Computed values

γ''-NbNi3 (I4/mmm) was studied in r²SCAN, where its density ρ equals 9.27 g/cm3, its energy relative to competing phases equals 8 meV/atom, its cohesive energy per atom equals 5.35 eV per atom and its density of states at the Fermi level equals 0.38 per eV per atom.
Ba2Te (R-3m) was studied in r²SCAN, where its formation energy equals -1.31 eV per atom.
Mn5Ge (Cmmm) was studied in r²SCAN, where its modulus of elasticity in shear equals 51 GPa and its E equals 123 GPa.
Ba5Bi3F (Pnma) was studied in r²SCAN+rVV10, where its theoretical Eg equals 1.11 eV.
K2MoF5 (C2/c) was studied in r²SCAN+U, where its bulk modulus B0 equals 34 GPa.
The (11-2) surface of HgCrTeO6 (C2/c) was studied in r²SCAN, where its IP equals 6.54 eV.
ordered Mg0.2Zn0.8Se (P3m1) was studied in TASK, where its theoretical Eg equals 3.01 eV.
The (0001) facet of C40 chromium disilicide (P6222) (NSP calculation) was studied in r²SCAN, where its E_vac − EF equals 4.17 eV. In experiments on CrSi2 (P6222), the work function is 3.9 eV (approximate mid-value of reported values).
Ca3Bi2Te6 (R-3m) was studied in r²SCAN+rVV10, where its modulus of elasticity in shear equals 21 GPa and its E equals 53 GPa.
ZnGaAsTe (R3m) was studied in r²SCAN+rVV10, where its phononic thermal conductivity κph parallel to the crystallographic a axis at 300 K from the BTE at the r2SCAN level equals 18.03 W m⁻¹ K⁻¹, its b-axis lattice thermal conductivity at 300 K from the Boltzmann transport equation with r2SCAN equals 18.03 W m⁻¹ K⁻¹, its lattice contribution to the c-axis thermal conductivity at 300 K from Boltzmann transport theory at the r2SCAN level equals 14.62 W m⁻¹ K⁻¹, its Λ50 at 300 K (phonon BTE, r2SCAN) equals 101.5 nm, its isotopically pure average lattice thermal conductivity at 300 K (r2SCAN, BTE) equals 17.49 W m⁻¹ K⁻¹ and its r2SCAN BTE 4ph share of heat-carrying phonon scattering at T = 300 K equals 12.2 %.
Ag4CuBr5 (R3m) was studied in r²SCAN, where its integrated intensity of the strongest infrared band equals 196 km/mol per formula unit, its total IR intensity per unit volume equals 1.83 km/mol per Å³, its fraction of the total IR intensity in the strongest line equals 38 % and its highest Γ-point phonon frequency without LO–TO splitting equals 167 cm⁻¹.
The (11-23) surface of Ti3VS6 (R-3) was studied in r²SCAN, where its E_vac − EF equals 4.97 eV.
MgFeGaO4 (P4122) was studied in r²SCAN, where its density ρ equals 4.91 g/cm3, its energy relative to competing phases equals 27 meV/atom and its cohesive energy per atom equals 5.15 eV per atom.
Within r²SCAN, Na2ZnGeO4 (Pc) is found to have a highest piezoelectric coupling k² for thickness-longitudinal vibration of 12.3 %, a highest longitudinal piezoelectric charge constant of 16.9 pC/N, a highest longitudinal piezoelectric stress constant of 0.95 C/m², a maximum e31,f of 1.13 C/m², a maximum longitudinal piezoelectric voltage coefficient of 206.0 mV m/N and a maximum energy harvesting figure of merit e31,f²/ε of 19.0 GPa.
TmGaO3 (Pnma) was studied in r²SCAN, where its formation energy equals -3.06 eV per atom.
YNiGeSi (Cmcm) was studied in r²SCAN, where its density ρ equals 6.15 g/cm3, its energy relative to competing phases equals -35 meV/atom, its cohesive energy per atom equals 5.17 eV per atom and its density of states at the Fermi level equals 0.33 per eV per atom.